DFT results

Crystal  Space group  System  Functional  Remark  Result
monoclinic Ga1 Sb1 Se2 Te1  #8  under biaxial strain of -0.5% in the (100) plane  vdW-DF-cx  -  N(E) within ~0.2 eV of EF 0.317 states/eV per atom
TaNbN2  P3m1  -  PBE  -  N(E) within ~0.2 eV of EF 0.254 states/eV per atom; mean carrier speed at the Fermi energy 3.270 10⁵ m/s
tetragonal Bi1 Nb1 O6 Pb2  #123  -  PBE+rVV10L+U  -  N(E) within ~0.2 eV of EF 0.209 states/eV per atom
B1 HfN  -  under biaxial strain of +1.2% in the (111) plane  SCAN  -  N(E) within ~0.2 eV of EF 0.294 states/eV per atom; mean carrier speed at the Fermi energy 11.08 10⁵ m/s
ZrSi2CGe2  Imm2  -  PBEsol  doubtful  N(E) within ~0.2 eV of EF 0.327 states/eV per atom
orthorhombic Pd1 Si2 Zr1  #26  lattice parameters set to TiPdSi2 values  PBE  -  N(E) within ~0.2 eV of EF 0.346 states/eV per atom
tetragonal B1 In1 P2  #115  under biaxial strain of +1.5% in the (001) plane  WC  -  N(E) within ~0.2 eV of EF 0.067 states/eV per atom
rhombohedral Nb1 O6 Sc2 Sr1  #155  -  MS2  -  N(E) within ~0.2 eV of EF 0.366 states/eV per atom
Ni4SiGe3  Pm  -2.4% biaxial strain in the (100) plane  SCAN  -  N(E) within ~0.2 eV of EF 0.258 states/eV per atom
trigonal C2 Nb1 Si1  #156  -  PBE  -  N(E) within ~0.2 eV of EF 0.393 states/eV per atom
tetragonal Cu1 O2 Sn1  #99  -  rev-vdW-DF2  doubtful  N(E) within ~0.2 eV of EF 0.409 states/eV per atom
tetragonal Al2 Ni1 Rh1  #123  -  PBE  -  N(E) within ~0.2 eV of EF 0.439 states/eV per atom; mean carrier speed at the Fermi energy 4.497 10⁵ m/s; GH 78.02 GPa; VRH-averaged elastic modulus E 203.9 GPa; single-crystal elastic constant C11 243.8 GPa; single-crystal elastic constant C12 135.5 GPa
hexagonal Bi1 Ru1 Ti1  #189  at a pressure of 2 GPa  PBE  -  N(E) within ~0.2 eV of EF 0.877 states/eV per atom
Co2Ni2Pd  R-3m  on the lattice of Co2Ni2Cu  PBEsol  -  N(E) within ~0.2 eV of EF 1.085 states/eV per atom; spin polarisation in the vicinity of the Fermi level -69.84 %; maximum local spin moment 1.731 μ_B
Zr2NbWC4  C2/m  -  r²SCAN  -  N(E) within ~0.2 eV of EF 0.322 states/eV per atom
tetragonal Al1 Co1 Ru1 Ta1  #99  -  PBE  -  N(E) within ~0.2 eV of EF 0.554 states/eV per atom; mean carrier speed at the Fermi energy 3.253 10⁵ m/s
tetragonal Al1 Tc2  #139  -  PBE  -  N(E) within ~0.2 eV of EF 0.536 states/eV per atom; mean carrier speed at the Fermi energy 4.450 10⁵ m/s
cubic Mg1 Pd1  #221  lattice parameters set to MgAu values  BLYP  -  N(E) within ~0.2 eV of EF 0.447 states/eV per atom; mean carrier speed at the Fermi energy 8.700 10⁵ m/s
orthorhombic Mo1 Nb1 W2  #44  +1.8% shear deformation between [001] and [100]  LDA  -  N(E) within ~0.2 eV of EF 0.435 states/eV per atom
rock-salt YS  #225  -  revPBE  -  N(E) within ~0.2 eV of EF 0.461 states/eV per atom; mean carrier speed at the Fermi energy 8.613 10⁵ m/s
rhombohedral Cd1 P2 Sn1  #160  -0.8% uniaxial deformation along [1-100]  PBE+D3(BJ)  -  N(E) within ~0.2 eV of EF 0.124 states/eV per atom
trigonal Al2 Ni1  #164  -1.6% uniaxial deformation along [0001]  PBEsol  -  N(E) within ~0.2 eV of EF 0.409 states/eV per atom; strain energy per atom 3.133 meV per atom; longitudinal stress in uniaxial tension (+) or compression (−) -4.519 GPa
orthorhombic Fe3 Ni3 Si2  #47  under biaxial strain of -2% in the (100) plane  LDA  -  N(E) within ~0.2 eV of EF 0.844 states/eV per atom; spin polarisation in the vicinity of the Fermi level -60.09 %; maximum local spin moment 1.926 μ_B
trigonal Al2 As1 In1 P4  #156  -  r²SCAN+D3(BJ)  doubtful  N(E) within ~0.2 eV of EF 0.160 states/eV per atom
orthorhombic Ge2 Ni1 Zn1 Zr2  #71  under biaxial strain of -1.6% in the (010) plane  PBE  -  N(E) within ~0.2 eV of EF 0.431 states/eV per atom; strain energy per atom 6.936 meV per atom; average in-plane stress (tensile positive) -4.058 GPa
rhombohedral Bi1 H2 S6 Ta1  #146  -  LDA  -  N(E) within ~0.2 eV of EF 0.553 states/eV per atom
tetragonal Fe2 Ho1 Sn2  #139  lattice parameters set to HoRu2Sn2 values  r²SCAN  -  N(E) within ~0.2 eV of EF 1.423 states/eV per atom; spin polarisation in the vicinity of the Fermi level -76.99 %; maximum local spin moment 3.795 μ_B
monoclinic NiTi  -  under biaxial strain of -4.5% in the (010) plane  rev-vdW-DF2  -  N(E) within ~0.2 eV of EF 0.795 states/eV per atom; mean carrier speed at the Fermi energy 1.902 10⁵ m/s; strain energy per atom 34.45 meV per atom; average in-plane stress (tensile positive) -9.598 GPa
WTiO4  I-4m2  +3.6% shear strain between [100] and [001]  PBE  -  N(E) within ~0.2 eV of EF 0.335 states/eV per atom; strain energy per atom 2.662 meV per atom; shear stress σs 2.076 GPa
monoclinic Ni2 Pd1 Pt1 Si4  #6  -  PBEsol  -  N(E) within ~0.2 eV of EF 0.299 states/eV per atom
monoclinic Co1 Ir1 Mn2  #12  under biaxial strain of +2% in the (001) plane  PBEsol  not the ground state  N(E) within ~0.2 eV of EF 1.491 states/eV per atom; mean carrier speed at the Fermi energy 2.755 10⁵ m/s; spin polarisation in the vicinity of the Fermi level 4.30 %; maximum local spin moment 0.819 μ_B; strain energy per atom 14.61 meV per atom; average in-plane stress (tensile positive) 9.511 GPa
rhombohedral ordered Ge0.2Si0.8C  #160  at a pressure of 10 GPa  PBEsol  -  N(E) within ~0.2 eV of EF 0.157 states/eV per atom